DFT results

At the DFT (LDA) level, AgAu₃Al₄O₈ (Imm2, no. 44) shows a calculated bandgap energy of 0.72 eV.